First-principles data

Calculations on Al_4 on F-terminated TiN(111), F filling every site of the next N layer (most stable configuration found, no reaction with the surface) with RPBE (remark: the same calculation in r2SCAN+rVV10 missed its lab check; the intact adatom is only metastable; rests on an intact structure that is metastable against reacting with the surface; an idealized termination) yield an energy per atom to break the cluster up completely into isolated adatoms on the surface of 0.49 eV and an E_(N−1) + E<sub>1</sub> − E<sub>N</sub> (adsorbed clusters and isolated adatom) of 1.07 eV.
With HISS, we obtain for a nearest-neighbor S<sub>Si</sub>–Pt<sub>Si</sub> pair in diamond cubic Si in Fd-3m, #227 (net spin moment: 1 μB for charge +1, 2 μB for charge 0) (remark: the spin is unsure; such values missed their lab check) an energy released on relaxing charge state +1 from the equilibrium geometry of charge state 0 to its own of 0.14 eV, a mean number of phonons emitted (Huang–Rhys factor) on relaxing in charge state +1 from the charge 0 geometry of 6.2, an effective phonon energy at charge +1, +1/0 configuration coordinate of 23 meV, an energy released on relaxing charge state 0 from the equilibrium geometry of charge state +1 to its own of 0.14 eV, a mean number of phonons emitted (Huang–Rhys factor) on relaxing in charge state 0 from the charge +1 geometry of 6.0 and an effective phonon energy at charge 0, +1/0 configuration coordinate of 22 meV.
With LC-ωPBE-D3(BJ)/SMD//B3LYP-D4, we obtain for the reaction H₂O₂ + Zn(OH)(SH)(H₂O)₂ → H₂O + Zn(OH)(OSH)(H₂O)₂ in aqueous solution (undissociated molecules at 1 mol/L in pure water, no explicit solvent) (remark: checked against only a few measurements) a Gibbs free energy change for the reaction at 25 °C of -152.7 kJ/mol.
With LAK on r²SCAN geometries, we obtain for a Zn atom (bonded to 4 O at 1.96 to 2.05 Å) in In-Ga-Zn oxide (amorphous, 2:1:2 metal atomic ratio) (defect-free, melt-quenched sample 7) (remark: such values missed their lab check; a learned potential made the glass) a nuclear quadrupole coupling constant C_Q of ⁶⁷Zn of -16.3 MHz.